Computed values

At the MACE-MPA-0 (machine-learned potential) level, chromium replacing iron in Fe₃Te₈ (iron telluride) (R3̄) (1 out of 9) shows a substitution energy of 0.26 eV.